Computed values

When B diffusion along the Σ3 (112)[1-10] symmetric tilt grain boundary in fcc Ir is calculated with DFT-r2SCAN (remark: this method missed its lab check), the substitutional B energy relative to the most stable B site there is 0.97 eV and the energy of interstitial B above the most favourable B configuration there is 0.00 eV.